{"compound": "amorphous InGaZnO4 quenched at 3 K/ps", "system": "O atom (bonded to 1 In and 2 Ga; 3.18 Å from the defect) at an O vacancy (charge 0; the missing O was bonded to 3 In; nearest metals In at 1.7 Å, In at 2.1 Å, In at 2.4 Å, Ga at 2.9 Å and Ga at 3.5 Å)", "method": "HSE06 on r2SCAN geometries", "remark": "such values missed their lab check; a learned potential made the glass", "quadrupole coupling C_Q of ¹⁷O [MHz]": 5.15}
{"compound": "amorphous In-Zn mixed oxide with a molar In-to-Zn ratio of 1:2", "system": "Zn atom (bonded to 4 O at 1.95 to 1.99 Å), defect-free, quenched sample 2", "method": "r2SCAN with semicore states", "remark": "such values missed their lab check; a learned potential made the glass", "quadrupole coupling C_Q of ⁶⁷Zn [MHz]": 9.9}